First-principles data

adsorbed Al2 cluster on an α-cristobalite SiO2(101) slab with areal densities of 2.4 nm⁻² for OSi(CH3)3 and 2.4 nm⁻² for OH, lowest total energy among the structures sampled, no cluster-surface reaction by r2SCAN+rVV10 (remark: this method missed its lab check; may include a change of the surface itself; an atom lies within the surface) → E_f/atom, referenced to the bulk metal 2.59 eV, per-atom atomization energy of the supported cluster, to free atoms and the bare surface 1.14 eV